DFT results

With r²SCAN-D4//ωB97X-D3(BJ), we obtain for the gas-phase ion-pair formation e⁻ + HfCl(OEt) → HfCl⁺ + OEt⁻ + e⁻ (remark: not checked against measurements; the spin-orbit correction may lower a closed shell slightly too much) a thermochemical reaction threshold ΔE(0 K) of 10.60 eV.

With ωB97M-V//r²SCAN+rVV10, we obtain for the reaction O-SiH(NMe2)2* + O → O-Si(NMe2)2* + OH (hydrogen abstraction by a radical; following O-H* + SiH(NMe2)3 → O-SiH(NMe2)2* + HNMe2; the grafted Si is bonded to one O of the surface) on α-cristobalite SiO2(101) with 4.9 Q3 silanols (single Si-OH) per nm² (1.63 nm² simulation cell) (remark: not checked against measurements; other bonds change too) an overall reaction energy, from separated reactants to separated products of -0.69 eV.

With LAK on r²SCAN geometries, we obtain for an In atom (bonded to 6 O; to 7 O without the defect; 3.61 Å from the defect) at an O vacancy (charge 0; the missing O was bonded to 3 In and 1 Zn; nearest metals Zn at 1.8 Å, In at 1.9 Å, In at 2.1 Å, In at 2.2 Å and In at 3.6 Å) in amorphous oxide with a metal composition of In:Ga:Zn = 2:1:1 (remark: such values missed their lab check, which had only other elements; a learned potential made the glass; includes a lasting rearrangement of the glass) a ¹¹⁵In quadrupole coupling C_Q (eQV_zz/h) of -162 MHz.

With RPBE, we obtain for Ti vacancy in TiSi (Pnma) (remark: the same calculation in r2SCAN missed its lab check on diffusion in compounds) an energy barrier for migration in the a direction, Em of 3.29 eV, an activation energy for diffusion along a (formation + migration), stoichiometric crystal at 300 °C of 5.38 eV, a b-axis migration barrier of 2.84 eV, an activation energy for diffusion along b (formation + migration), stoichiometric crystal at 300 °C of 4.94 eV, a migration energy along the c axis of 3.29 eV and an activation energy for diffusion along c (formation + migration), stoichiometric crystal at 300 °C of 5.38 eV.